When SnSi7C8 (Cm) is calculated with optB88-vdW, the reciprocal of the direction-averaged inverse hole effective mass is 0.717 m_e.